First-principles data

MS2 predicts that tetragonal ordered Sn0.5Si0.5O2 (I-4, no. 82) (lattice fixed to that of GeSiO4) (remark: doubtful) has a hole effective mass (harmonic mean over directions) of 3.159 mₑ. MACE-MPA-0 (machine-learned potential) gives tetragonal BaNi2As2 (I4/mmm, no. 139) (uniaxial strain ∥ [001]: +1.5%) an average volume per atom of 20.3 Å^3/atom. LAK gives orthorhombic PtCu (Cmmm, no. 65) (P = 12 GPa) an average volume per atom of 13.6 Å^3/atom. MACE-MPA-0 (machine-learned potential) predicts that cubic Na2O (Pn-3m, no. 224) (remark: without LO-TO splitting) has a top zone-centre optical mode of 436 1/cm. GGA-PBE predicts that LuMn3NiB (P6/mmm) has a ΔH_f of -0.19 eV/atom. MACE-MPA-0+D3(BJ) (machine-learned potential) gives CSi3O8 (C2) a ΔH_f of -2.46 eV/atom. PET-OMAD-S (machine-learned potential) gives Ta3Nb3Pb2 (R32) a Hill shear modulus of 39.83 GPa, an aggregate Young's modulus Y (VRH) of 110.3 GPa, a C11 of 210.6 GPa, a C12 of 126.7 GPa, a C13 of 142.2 GPa and a C33 of 191.2 GPa. SevenNet-l3i5 (machine-learned potential) gives monoclinic Sc2GaAlO6 (Cm, no. 8) a lowest Γ-point phonon frequency excluding acoustic modes (imaginary reported as negative) of 100.0 1/cm.